Calculated properties

Co3Pt2Ni3 (#99) by PET-OMat-S (machine-learned potential) => E_f -0.08 eV atom⁻¹
ZnCdSn2O6 (#146) by MACE-MPA-0 (machine-learned potential) => Hill shear modulus 35.60 GPa, polycrystalline Young's modulus (Hill) 97.81 GPa, elastic constant C11 248.2 GPa, elastic constant C12 124.6 GPa, elastic constant C13 74.96 GPa, elastic constant C33 162.2 GPa
K2PdC2 (#164), -2.25% biaxial strain in the (10-10) plane, other dimensions held by r2SCAN meta-GGA (remark: doubtful) => average electron effective mass 0.35 m₀
SnSiO4 (C2), -1.2% biaxial strain in the (010) plane by DFT (PBEsol) => computed energy gap 2.47 eV
Y2C2N4O (#15) by MACE-MPA-0 (machine-learned potential) => bulk modulus 134 GPa
TiMg (#187) by DFT-LDA => DOS near E_F (about ±0.2 eV) 0.954 states/eV per atom, mean Fermi velocity ⟨v_F⟩ 2.759 10⁵ m/s, energy per atom referenced to the CuPt-type structure 19.30 meV per atom
SmCoGe (#62) by DFT (PBE) => E_f -0.60 eV atom⁻¹
Zn2SSe (#115) by DFT (PBEsol) => bulk modulus 71 GPa
GeSi4C4Sn (#156) by MACE-MPA-0 (machine-learned potential) (remark: doubtful: it relaxed to a cell whose proportions differ from the given one's by over 8%) => Hill shear modulus 60.18 GPa, polycrystalline Young's modulus (Hill) 157.2 GPa, elastic constant C11 238.1 GPa, elastic constant C12 74.95 GPa, elastic constant C13 94.60 GPa, elastic constant C33 214.0 GPa
Ni4P3S5 (#146) by r2SCAN meta-GGA => cell volume per atom 14.2 Å³/atom
Hf2SiGe (Pmma) by DFT (PBE) => computed energy gap 0.00 eV
K2Ti7Cr2O19 (#12) by PBE+U => cell volume per atom 12.2 Å³/atom